Calculated properties

bare monoclinic ZrO2(-111), ligand transfer O* + SiF4 → O-SiF3* + F*, which hands F to a top Zr atom (originally bonded to 6 O), 1.33 nm² cell by r2SCAN+rVV10 (remark: not checked against measurements; a higher saddle may lie on the way; the saddle covers only a later part of the step) → forward activation barrier starting from the adsorbed reactant 0.13 eV, transition-state energy vs. reactants at infinite separation -1.87 eV
Ge(111), with one H on each top Ge atom, etch step (*Ge)GeHF2 + H2O(g) → *GeH + GeHF2(OH)(g) (H2O breaking the last Ge-Ge back bond), 1.25 nm² cell by RPBE//r2SCAN+rVV10 (remark: r2SCAN+rVV10 missed its lab check on barriers) → E(TS) − E(adsorbed reactants) 1.71 eV, relative TS energy (separated reactants = 0) 1.81 eV, E(TS) − E(adsorbed products) 1.50 eV, maximum energy increase from any state to any later state along the reaction path, counting desorption 1.81 eV
α-cristobalite SiO<sub>2</sub>(101) with 4.9 single Si-OH groups per nm², reaction O-H* + Hf(MeCp)2Me(OMe) → O-Hf(MeCp)Me(OMe)* + MeCpH (first ligand exchange), 1.63 nm² cell by ωB97M-V//r2SCAN+rVV10 (remark: r2SCAN+rVV10 missed its lab check on barriers) → reaction barrier, largest energy increase from a minimum to a saddle 1.32 eV, saddle-point energy relative to the separated reactants 0.08 eV, reverse reaction barrier, largest minimum-to-saddle-point rise 0.95 eV
H:Si(100)-2×1 with both atoms of every dimer singly terminated, reaction Si-H* + La(iPrCp)3 → Si-La(iPrCp)2* + iPrCpH (ligand exchange on a hydrogen-ended surface), 1.18 nm² cell by rev-vdW-DF2//r2SCAN+rVV10 (remark: not checked against measurements; crowded by its periodic images) → E(TS) − E(adsorbed reactants) 1.14 eV, relative energy of the TS (separated reactants = 0) 0.11 eV, E(TS) − E(adsorbed products) 0.09 eV
Si<sub>0.5</sub>Ge<sub>0.5</sub>(100)-(2×1) with one Cl per dimer atom, etch step (*Ge)(*Si)(*SiCl)GeCl + Cl(g) → (*Ge)(*SiCl)GeCl2 + *Si• (Cl• breaking the Ge-Si back bond, from the Ge side), at a site where one Ge atom starts bonded to Cl at 2.16, Si at 2.41, Si at 2.47, Ge at 2.44 Å, 1.22 nm² cell by HSE06-D3(BJ)//r2SCAN+rVV10 (remark: this method missed its lab check on barriers; one random arrangement of the alloy; other bonds change too; semilocal DFT tends to lower or remove radicals' barriers; the saddle may be that of another motion) → forward barrier measured from an intermediate 0.51 eV, reverse reaction barrier with an intermediate as the initial state 1.46 eV, overall barrier (largest rise from any state to a later one) 0.51 eV
bare MgO(100), etch step CF3I(g) → CF3 (on 2 Mg and 1 O) + I (on 2 Mg), with the surface's Mg-O parted (CF3I breaking its C-I bond), 1.41 nm² cell by rev-vdW-DF2//r2SCAN+rVV10 (remark: not checked against measurements; a lower path may exist) → E(TS) − E(adsorbed reactants) 2.02 eV, relative TS energy (separated reactants = 0) 1.68 eV, reverse barrier height 2.95 eV, overall energy barrier (largest rise from any state to a later one) 2.02 eV
4H-SiC(000-1) surface with each topmost C atom terminated by one H atom, etch step H(g) → H (on the site's own C), with the surface's Si-C (the named bond) parted, which frees CH4 (the first reaction of H• near the C-Si back bond of (*Si)CH3; once the site has reacted with 2 H2), 0.98 nm² cell by HSE06-D3(BJ)//r2SCAN+rVV10 (remark: this method missed its lab check on barriers; another bond may react more easily; on the hexagonally stacked one of this polytype's two terraces; semilocal DFT tends to lower or remove radicals' barriers) → E(TS) − E(adsorbed reactants) 0.34 eV, relative TS energy (separated reactants = 0) 0.30 eV, reverse barrier height 3.00 eV, overall energy barrier (largest rise from any state to a later one) 0.34 eV
hydroxylated α-Al2O3(0001), with 15.3 bridging OH per nm², reaction O-H* + O-Ga(OH)2* → (O)2Ga(OH)* + H2O (condensation; following O-H* + GaMe3 → O-GaMe2* + CH4 and then O-GaMe2* + H2O → O-GaMe(OH)* + CH4 and then O-GaMe(OH)* + H2O → O-Ga(OH)2* + CH4; the grafted Ga is bonded to one O and one OH of the surface), 1.37 nm² cell by rev-vdW-DF2//r2SCAN+rVV10 (remark: not checked against measurements) → energy barrier 0.78 eV, E(TS) − E(adsorbed products) 0.46 eV
bare In0.5Ga0.5As(110), etch step *AsH + HF(g) → F (on 1 Ga) + *AsH-H (HF splitting its H-F bond; once the site has reacted with 1 HF), 1.46 nm² cell by rev-vdW-DF2//r2SCAN+rVV10 (remark: not checked against measurements; a lower path may exist; the alloy is an ordered stand-in) → E(TS) − E(adsorbed reactants) 1.33 eV, relative TS energy (separated reactants = 0) 0.37 eV, reverse barrier height 0.33 eV
H-covered Ge(001)-2×1, reaction SiH2Cl2(g) + H* → SiHCl2* + H2(g) (exchange with a surface group; the two bonds swap partners) at a surface Sn atom next to Ge, 2.56 nm² cell by ωB97M-V//r2SCAN+rVV10 with a CCSD(T) cluster correction (remark: not checked against measurements; a lower path may exist) → surface reaction barrier from the adsorbed reactant, E<sub>act</sub> 2.48 eV, saddle-point energy relative to the separated reactants 2.15 eV, reverse activation barrier measured from the adsorbed final state 2.65 eV, energetic span δE, max(E<sub>j</sub> − E<sub>i</sub>) with state j after state i, desorption included 2.48 eV
otherwise clean GaP(110), reaction Ga(C2H5)2* → GaC2H5* + H* + C2H4(g) (β-hydride elimination; the group's β H atom goes to a surface Ga atom that is three or more bonds from its site) at two bonded surface atoms (Ga-H and P-Ga(C2H5)2), 1.25 nm² cell by RPBE//r2SCAN+rVV10 (remark: not checked against measurements) → energy barrier 1.35 eV, E(TS) − E(adsorbed products) 0.61 eV, overall barrier height including desorption, max(E<sub>j</sub> − E<sub>i</sub>) over all states i and later states j 1.35 eV
otherwise clean InAs(110), reaction In(CH3)2* → InCH3* + CH3* (decomposition of an adsorbed fragment; the group's CH3 moves to a surface In atom that is three or more bonds from its site, and its In atom bonds to a surface In atom that is bonded to its site) at two bonded surface atoms (In-CH3 and As-In(CH3)2), 1.57 nm² cell by r2SCAN+rVV10 (remark: this method missed its lab check on barriers) → energy barrier 0.62 eV, activation energy of the reverse reaction 0.26 eV